{"compound": "α-cristobalite SiO2(101) with a surface Si–CH3 density of 4.9 nm⁻²", "system": "N atom (in N2O; bonded to N and O) of reacted N2O (turned into CH3N2O (with CH3 from the slab, on Si)), adsorption density 0.61 nm⁻²", "method": "HSE06 ΔSCF on r2SCAN+rVV10 geometries", "remark": "its lab check passed, but had no case like this; other products may be lower; less sure, as electrons probably drifted into a level that the hole pulls down", "core-level N 1s binding energy (from the vacuum level of the adsorbate-free surface, calibrated to one measured line) [eV]": 407.34}
{"compound": "β-Si3N4(0001) with 6.0 NH2 and 6.0 NH per nm²", "system": "N atom (in C4H13N2Si; bonded to 2 C and Si; one of 2 alike) of the adsorbed product of the step N-H* + SiH(NMe2)3 → N-SiH(NMe2)2* + HNMe2, coverage 0.67 per nm²", "method": "r2SCAN ΔSCF on r2SCAN+rVV10 geometries", "remark": "its lab check passed, but had no case like this; the product may have lower forms", "core-level N 1s binding energy (from the vacuum level of the adsorbate-free surface, calibrated to one measured line) [eV]": 402.66, "core-level N 1s binding-energy shift (relative to the substrate's own line) [eV]": 2.24, "initial-state part of the N 1s shift (relative to the substrate's own line) [eV]": 1.40, "final-state (screening) part of the N 1s shift (relative to the substrate's own line) [eV]": 0.84}
{"compound": "Si(100)-(2×1), with one OH and one H on each dimer, and every OH on the same side of the row", "system": "N atom (in C6H16HfN2; bonded to 2 C and Hf; one of 2 alike) of the adsorbed product of the step O-H* + O-Hf(NEtMe)3* → (O)2Hf(NEtMe)2* + HNEtMe (earlier: Hf(NEtMe)4 binds at O-H and loses NEtMe as HNEtMe), coverage 0.85 per nm²", "method": "HSE06 ΔSCF on r2SCAN+rVV10 geometries", "remark": "its lab check passed, but had no case like this; the product may have lower forms", "core-level N 1s binding energy (from the vacuum level of the adsorbate-free surface, calibrated to one measured line) [eV]": 402.37}
{"compound": "amorphous HfO2 with 6.7 OH groups/nm²", "system": "N atom (bonded to 2 C and Hf; one of 2 alike) of intact adsorbed Hf(NMe2)4, adsorption density 0.84 nm⁻²", "method": "PBEsol ΔSCF on r2SCAN+rVV10 geometries", "remark": "its lab check passed, but had no case like this; one small patch, and a learned potential made the glass; at best metastable, as a reacted form is lower; a bond of the surface opens", "core-level N 1s binding energy (from the vacuum level of the adsorbate-free surface, calibrated to one measured line) [eV]": 402.34}
{"compound": "bare AlN(10-10)", "system": "N atom (in C2H6N; bonded to 2 C, and to Al of the surface) of reacted SiMe2(NMe2)2 (split into C4H12NSi (on Al and N) and C2H6N (on Al)), coverage 1.08 per nm²", "method": "PBEsol ΔSCF on r2SCAN+rVV10 geometries", "remark": "its lab check passed, but had no case like this; other products may be lower", "core-level N 1s binding energy (from the vacuum level of the adsorbate-free surface, calibrated to one measured line) [eV]": 402.61, "core-level N 1s binding-energy shift (relative to the substrate's own line) [eV]": 1.25}
{"compound": "Ru(0001), with a quarter layer of O in hcp hollows (2×2)", "system": "N atom (bonded to 2 C and Al; one of 3 alike) of intact adsorbed Al(NMe2)3, coverage 0.99 per nm²", "method": "r2SCAN ΔSCF on r2SCAN+rVV10 geometries", "remark": "its lab check passed, but had no case like this", "core-level N 1s binding energy (from the Fermi level, calibrated to one measured line) [eV]": 397.62}
{"compound": "Mo(110) (clean surface)", "system": "N atom (in C8H24N4Ta; bonded to 2 C and Ta, and to Mo of the surface; N-C 1.45 to 1.47 Å, N-Ta 2.35 Å, N-surface Mo 2.19 Å) of reacted Ta(NMe2)5 (split into C8H24N4Ta (on Mo) and C2H6N (on Mo)), adsorption density 0.89 nm⁻²", "method": "RPBE ΔSCF on r2SCAN+rVV10 geometries", "remark": "its lab check passed, but had no case like this; other products may be lower", "core-level N 1s binding energy (from the Fermi level, calibrated to one measured line) [eV]": 398.62}
{"compound": "bare Rh(111)", "system": "N atom (bonded to 2 C and Si, and to Rh of the surface) of intact adsorbed SiMe3(NMe2), coverage 1.01 per nm²", "method": "r2SCAN ΔSCF on r2SCAN+rVV10 geometries", "remark": "its lab check passed, but had no case like this", "core-level N 1s binding energy (from the Fermi level, calibrated to one measured line) [eV]": 399.26}